α-cristobalite SiO2(101) with 4.9 single silanols per nm², reaction O-SiH(NMe2)2* + Me2NNH2 → O-SiH(NMe2)(NHNMe2)* + HNMe2 (co-reactant's ligand exchange; following O-H* + SiH(NMe2)3 → O-SiH(NMe2)2* + HNMe2; the grafted Si is bonded to one O of the surface), 1.63 nm² cell by r2SCAN+rVV10 -> length of the new Si-N bond in the product 1.74 Å, length of the new H-O bond in the product 1.00 Å